SCAN+rVV10 run on monoclinic FePt2Au3 (Cm) (remark: doubtful: it includes the strain energy of another functional's geometry) finished: mixing energy relative to FePt5 and FeAu5 in the C2/m structure = 33.48 meV atom⁻¹